Computed values

Compound; Case; Method; Remark; Initial-state O 1s binding energy relative to the average for oxygen in the defect-free film [eV]; Initial-state O 1s core-level binding energy shift relative to the same atom in the defect-free structure [eV]
a-InGaZnO4 obtained at a quenching rate of 3 K ps⁻¹; "O atom (bonded to 2 Ga and 1 Zn; 3.18 Å from the defect) at an O vacancy holding one H (charge +1; as H on metal; the missing O was bonded to 2 Ga and 1 Zn; nearest metals Ga at 1.8 Å, Ga at 2.0 Å, Zn at 2.7 Å, Zn at 2.9 Å and Zn at 3.2 Å)"; DFT (r2SCAN); "not checked against measurements; a learned potential made the glass; without the cell's charged background, about 0.2 eV higher per unit of positive charge; with the core hole its sign may differ"; 0.00; -0.02